Computed values

compound; case; method; remark; lowest segregation energy, referenced to a substitutional site in bulk Ru (negative values favour segregation) [eV]
W solute at the (202̄1)[12̄10] symmetrical tilt grain boundary in hcp Ru; solute coverage of one atom per 0.72 nm²; RPBE; the same calculation in r2SCAN missed its lab check; -0.19